Task: estimate the HSE06 (relaxed in HSE06) result for a-In-Zn-O (In:Zn = 1:2) containing an O_i defect (at a site where it rests at charge 0 as a peroxide ion, with O bonded to Zn at 1.95 Å, Zn at 2.30 Å, In at 2.31 Å, and O bonded to Zn at 1.93 Å, Zn at 2.11 Å, Zn at 2.41 Å, Fermi level at the conduction band minimum, against ½O2) (remark: a learned potential made the glass; not checked against measurements, and a related check on crystals missed; one site in one model).
Answer: formation energy (charge 0) 0.48 eV, formation energy (charge -1) 0.19 eV and formation energy (charge -2) -0.65 eV

Task: estimate the rev-vdW-DF2 result for Ru(cyclo[CCHCHCHCH])(CH3)(CO)2 adsorbed on Ru(0001) (remark: this method missed its lab check).
Answer: formation energy (against Ru(s), CH4(g), H2O(g) and H2(g)) 6.85 eV

Q: What does r2SCAN meta-GGA give for one N atom replacing one O atom in amorphous In-Zn oxide (In:Zn atomic ratio 1:1) (O site originally coordinated by Zn (1.96 Å) and two In (2.02, 2.14 Å), E_F at the CBM, referenced to ½N2 and ½O2) (remark: a learned potential made the glass; not checked against measurements, and a related check on crystals missed; one site in one model)?
A: The formation energy (charge +1) is 4.97 eV and the formation energy (charge -1) is 4.61 eV.

Task: estimate the r2SCAN meta-GGA result for nitrogen incorporated in place of oxygen in the amorphous InGaZnO4 network (O site, original bond lengths Zn–O 1.97 Å, Ga–O 2.01 Å, In–O 2.11 and 2.54 Å, E_F at the CBM, referenced to ½N2 and ½O2) (remark: a learned potential made the glass; not checked against measurements, and a related check on crystals missed; one site in one model).
Answer: formation energy (charge +1) 5.67 eV and formation energy (charge -1) 4.33 eV

Q: What does HSE06 hybrid DFT give for F_O in amorphous In-Ga-Zn-O (In:Ga:Zn = 3:2:1) (site-averaged, E_F at the CBM, relative to ½F2 and ½O2) (remark: a learned potential made the glass; not checked against measurements; some of its traps are shallow in r2SCAN, and may ionise in a larger cell)?
A: The formation energy (charge -1) is 0.60 eV.

Q: What does r²SCAN+rVV10//rev-vdW-DF2 give for the CCHCHCCCHO/Mo(111) adsorption system (remark: the same calculation in rev-vdW-DF2 missed its lab check)?
A: The formation energy (against CH4(g), H2O(g) and H2(g)) is 5.60 eV.

Q: What does r2SCAN meta-GGA give for F_O in amorphous In-Ga-Zn-O (In:Ga:Zn = 1:4:1) (O site, pre-defect bonds to Ga of 1.90/1.90/1.92 Å, E_F = E_C, vs. ½F2 and ½O2) (remark: a learned potential made the glass; not checked against measurements; one site in one model; may include the glass's own relaxation; includes a lasting rearrangement of the glass)?
A: The formation energy (charge -1) is 0.47 eV.

Q: What does RPBE//rev-vdW-DF2 give for B2 adspecies on the Si termination of tetragonal MoSi2(112) (remark: the same calculation in rev-vdW-DF2 missed its lab check)?
A: The formation energy (against BH3(g) and H2(g)) is -0.68 eV.

Task: estimate the optB88-vdW//rev-vdW-DF2 result for SiOCH(CH2N(CH3)2)(CH3)* on Cu(111) (remark: the same calculation in rev-vdW-DF2 missed its lab check).
Answer: formation energy (against CH4(g), NH3(g), H2O(g), SiH4(g) and H2(g)) 3.12 eV

Task: estimate the optB88-vdW//rev-vdW-DF2 result for CH3O adsorbed on Si-terminated C49-TiSi2(021) (axes a < c < b) (remark: the same calculation in rev-vdW-DF2 missed its lab check).
Answer: formation energy (against CH4(g), H2O(g) and H2(g)) -0.47 eV

Q: What does optB88-vdW//rev-vdW-DF2 give for Si/Ti-terminated Ti5Si3(0001) with adsorbed CH3C (remark: the same calculation in rev-vdW-DF2 missed its lab check; the program warned about an electronic state)?
A: The formation energy (against CH4(g) and H2(g)) is 0.71 eV.

Task: estimate the HSE06 hybrid DFT result for interstitial carbon near the 4H-SiC(1-100)/SiO2 interface (0.9 Å into the 4H-SiC from interface 1, bonded to 3 C at charge +2, bonded to 3 C + 1 Si at charge -4, Fermi level at the VBM of 4H-SiC, against graphite) (remark: one site in one model; includes a wider rearrangement of the stack; not checked against measurements).
Answer: formation energy (charge +2) 1.28 eV